Simulation summary

Within DD-PBE0 on HSE06 geometries, the Sr(Hf)–v(O) center in HfO2 (hafnium(IV) oxide) (Pca21, orthorhombic) (charge +1, spin 1/2, on the O site with 3 Hf at a mean 2.10 Å, about C1 symmetry, nucleus: Hf with 8 O at 2.05 to 2.81 Å, 2.81 Å from the atom with the most spin) (remark: this charge is never the stable one; the electron may be partly the host's own; the isotropic part lacks core polarization) is found to have a Hf-177 isotropic HFCC of -8.51 MHz and a ¹⁷⁷Hf anisotropic hyperfine parameter b (A∥ = a + 2b) of -0.35 MHz.
Within r²SCAN on HSE06 geometries, La on Zr's site next to interstitial H in HfZrO4 (Pc) (polar orthorhombic phase, Hf and Zr in alternate (001) planes, charge -1, spin 1/2, about C1 symmetry, nucleus: Hf with 7 O at 2.06 to 2.23 Å, 3.37 Å from the atom with the most spin) (remark: hardly checked against measurements for such a metal; this charge is never the stable one; the isotropic part lacks core polarization) is found to have a Hf-177 isotropic HFCC of 18.5 MHz and a ¹⁷⁷Hf anisotropic hyperfine parameter b (A∥ = a + 2b) of -0.84 MHz.